Formula & Symmetry & System & Method & Remark & A_iso(²⁹Si) [MHz] & Anisotropic part b of the silicon-29 hyperfine interaction (where A∥ = a + 2b) [MHz] \\
\hline
diamond cubic Si & Fd-3m & interstitial Si, charge +1, spin 1/2, about C3v symmetry, nucleus: Si with 4 Si at 2.38 to 2.39 Å, 2.79 Å from the atom with the most spin & HSE & this charge is never the stable one; the isotropic part lacks core polarization & -92.0 & 0.45 \\